DFT results

We ran r2SCAN+rVV10 on a phosphorus adatom on copper (110) and found that its distance to the nearest Cu atom (at the easiest hop's saddle) is 2.17 Å, its height above the clean surface's outermost atom (at the easiest hop's saddle) is 0.93 Å, its Bader charge (at the easiest hop's saddle) is -0.45 e and its magnitude of its Hirshfeld spin moment (at the easiest hop's saddle) is 0.00 μB.